Calculated properties

When IrTeI in F-43m is calculated with HSE06, the theoretical lowest direct bandgap is 1.70 eV.